Simulation summary

orthorhombic tridymite (SiO₂) (C222₁, no. 20), neutral Si vacancy defect, 36-atom cell; DFT (PBEsol); net spin magnetization integrated over the cell: 1.999 μB; maximum atom-resolved spin moment: 0.704 μB
BN (P6̄m2, no. 187), S at the N position (site 1 of 2), 1 in 18; DFT-LDA (remark: doubtful); net spin magnetization integrated over the cell: 0.282 μB; maximum atom-resolved spin moment: 0.011 μB
beta-Si₃N₄, neutral Si vacancy defect, 28-atom cell; DFT (PBEsol) (remark: doubtful: the moment doesn't fit the electron count, so bands are partly filled on this k-mesh); net spin magnetization integrated over the cell: 3.695 μB; maximum atom-resolved spin moment: 0.652 μB
InF₃ (R3̄c, no. 167), Zn at the In position, 1 in 8; DFT (PBEsol); net spin magnetization integrated over the cell: 1 μB; maximum atom-resolved spin moment: 0.216 μB
WZnO₄ (P2/c, no. 13), N at the O position (3-fold site), 12.5% N; r2SCAN meta-GGA; net spin magnetization integrated over the cell: 1 μB; maximum atom-resolved spin moment: 0.628 μB
NiSr₂TeO₆ (I4/m, no. 87), Ba at the Sr position, 1 in 6; DFT (PBEsol) (remark: not the ground state); net spin magnetization integrated over the cell: 5.999 μB; maximum atom-resolved spin moment: 1.545 μB
InGaO₃ (R3c, no. 161), Pb at the In position, 25% Pb; r2SCAN+D3(BJ) (remark: doubtful); net spin magnetization integrated over the cell: 0.906 μB
θ-Al₂O₃, N at the O position (site 2 of 3), 16.7% N; TASK; net spin magnetization integrated over the cell: 1 μB; maximum atom-resolved spin moment: 0.322 μB
HfZrSi2O8 (I-4), neutral Si vacancy (site 1 of 2), 24-atom cell; DFT (PBE); net spin magnetization integrated over the cell: 4 μB
W₂GaCuO₈ (P2, no. 3), N at the O position (site 3 of 4), 3.12% N; r2SCAN+D3(BJ); net spin magnetization integrated over the cell: 1 μB; maximum atom-resolved spin moment: 0.313 μB
MoWS2Te2 (P3m1), neutral Te vacancy (next to 3 Mo), 24-atom cell; r2SCANh (remark: doubtful); net spin magnetization integrated over the cell: 0.500 μB; maximum atom-resolved spin moment: 0.213 μB
MoWS₄ (P6̄m2, no. 187), Sc at the W position, 1 in 4; PBE+D3(BJ) (remark: doubtful: the moment doesn't fit the electron count, so bands are partly filled on this k-mesh); net spin magnetization integrated over the cell: 1.302 μB; maximum atom-resolved spin moment: 0.209 μB